compound & space group & theory & remark & highest phonon wavenumber at q = 0 (without LO–TO splitting) [cm^-1] \\
\hline
VTaCu6Se8 & P-4m2 & r²SCAN & without LO-TO splitting & 353 \\
GaHfSe & P4/nmm & MACE-MPA-0 (machine-learned potential) & without LO-TO splitting & 179 \\